Compound	System	Functional	Remark	Si–S_mol distance at the attacked Si [Å]
hydrogenated amorphous silicon carbide (SiC:H) with 42% H (modelled as Si40C44H60)	reaction Si-H + H2S → Si-SH + H2 of one molecule with one Si-H bond, at one 1.49 Å bond picked as typical, with the attacked Si bonded to 2 H and 2 C, and the leaving H to 1 Si, in the product	r2SCAN+rVV10	the glass is a bond-switching model	2.14